Simulation summary

According to DFT-r2SCAN, Ba5Zn (C2/m) has an elastic constant C11 of 23.3 GPa, an elastic constant C12 of 3.9 GPa, an elastic constant C13 of 4.4 GPa, an elastic constant C22 of 24.1 GPa, an elastic constant C23 of 4.6 GPa and an elastic constant C33 of 19.3 GPa. According to r2SCAN+rVV10, C₂H₁₄N₆O₆P₂Zn (Fdd2, no. 43) has an electron density-of-states effective mass of 1.3 m₀, a N_c at 300 K of 3.6e+19 cm⁻³, a ΔE to next CB of 0.22 eV, an effective mass (holes) of 6.6 m₀, a hole density-of-states effective mass of 5.9 m₀ and a hole effective density of states (Nv) at 300 K of 3.6e+20 cm⁻³. At the DFT-r2SCAN level, Mn₃CrTe₄ (P3̄m1, no. 164) shows a ħω_p (intraband, unscreened) of 1.28 eV, a smallest principal Drude plasma energy ħω_p of 1.15 eV, a lowest plasmon energy of 16.34 eV, a solar absorptance α_s (opaque) of 63 %, a fraction of daylight transmitted by a 10-nm-thick film of 37 % and a width of the photon-energy range with hyperbolic dispersion of 0.00 eV. According to DFT-r2SCAN, antipovite (Cu₅O₂(PO₄)₂) has a dE_g/dP of 2.8 meV/GPa, a theoretical V(dE_g/dV) of -0.16 eV, a log-log slope of magnetic moment versus volume of 0.05 and a bulk modulus of elasticity of 57.0 GPa. At the DFT-r2SCAN level, ZnGe(PO4)2 (C2/m) shows a b-axis hole effective mass of 1.1 m₀, a m_h* at 12° from [101] of 1.6 m₀ and a m_h* at 2° from [101̄] of 3.6 m₀. At the DFT-HSE06 level, RbTlCu₂Br₄ (I222, no. 23) shows a theoretical smallest direct band-gap energy E_g,dir of 4.01 eV, a theoretical band-gap energy (incl. SOC) of 3.25 eV and a theoretical minimum vertical band gap in the presence of SOC of 3.25 eV. At the DFT-r2SCAN level, Sc₂WMoC₃ (Cm, no. 8) shows an average Bader charge of Sc of 1.68 e, an average Bader charge of W of 1.02 e, an average Bader charge of Mo of 0.91 e and an average Bader charge of C of -1.76 e. At the r2SCAN shifted to the HSE06 gap level, La2MnO2Se2 (Cmc21) shows a theoretical E_onset − E_g of 0.20 eV, a photon energy at which the direct absorption coefficient reaches 10 μm⁻¹ of 2.99 eV, a direct contribution to the absorption coefficient at 589 nm of 0.00 per μm and a limiting efficiency of a 0.5-micrometre-thick solar cell based on the direct absorption spectrum of 6.6 %.